Computed values

compound & space group & case & method & result & lab value \\
\hline
SrPdSi & P213 & (001) surface, 6.5 Å film & SCAN+rVV10 & N(E) within ~0.2 eV of E$_{F}$ 0.468 states/eV per atom & - \\
cubic BaSnO$_{3}$ & - & erbium dopant on a barium site, on 1 of 8 sublattice sites & DFT (PBEsol) & calculated energy of the lowest unoccupied state relative to the highest occupied state 0.000 eV & - \\
(101)-oriented rutile SnO$_{2}$ surface & - & 13.3 Å thick film & v2-sregTM & electron affinity χ 6.23 eV & SnO2 (P42/mnm): electron affinity 4.8 eV \\
(100)-oriented orthorhombic In$_{2}$AlN$_{2}$As surface & No. 44 & 7.3 Å thick film & r2SCAN meta-GGA & ⟨d$_{NN}$⟩ 2.025 Å; slab thickness d between the centres of the outermost atoms 6.929 Å; shortest interatomic distance d$_{min}$ 1.779 Å & - \\